First-principles data

Crystal & System & Method & Remark & r(O-C) [Å] & Interatomic distance of the O-Ir bond (adsorbate to substrate) [Å] & Vertical position with respect to the top non-H surface atom prior to adsorption [Å] \\
\hline
Ir(111), with a quarter layer of O in fcc hollows (2×2) & O atom (in C4CrO4; bonded to C, and to Ir of the surface) of reacted Cr(CO)6 (split into C4CrO4 (on Ir), CO2 (with O from the slab, with no bond to the surface) and CO (on Ir)), coverage 0.98 per nm² & r²SCAN+rVV10 & other products may be lower & 1.21 & 2.23 & 0.9 \\